{"compound": "AsCuGeTe", "space_group": "R3m", "method": "OFR2", "calculated energy gap [eV]": 0.00}